Calculated properties

wurtzite aluminum nitride, chromium dopant on an aluminum site, charge 0, spin 3/2, about Cs symmetry, nucleus: Al with 4 N at 1.88 to 1.90 Å, 3.13 Å from the atom with the most spin, mean of 2 alike by PBEsol on HSE06 geometries (remark: the isotropic part lacks core polarization) -> ²⁷Al isotropic hyperfine coupling constant 11.2 MHz, ²⁷Al anisotropic hyperfine constant b (A∥ = a + 2b) 0.77 MHz
alpha-Al2O3 (space group R-3c), interstitial Pt, charge +1, spin 1/2, about C1 symmetry, nucleus: Al with 4 O at 1.75 to 1.95 Å and 1 Pt at 2.19 Å, 2.19 Å from the atom with the most spin by DD-PBE0 on HSE06 geometries (remark: the isotropic part lacks core polarization) -> ²⁷Al isotropic hyperfine coupling constant -39.0 MHz, ²⁷Al anisotropic hyperfine constant b (A∥ = a + 2b) -0.89 MHz